DFT results

Crystal & System & Functional & Largest C–Rh–F bond angle [°] \\
\hline
gaseous RhF(CO)3⁻ & doublet, anion of: tricarbonylfluororhodium & ωB97X-D3(BJ) & 159 \\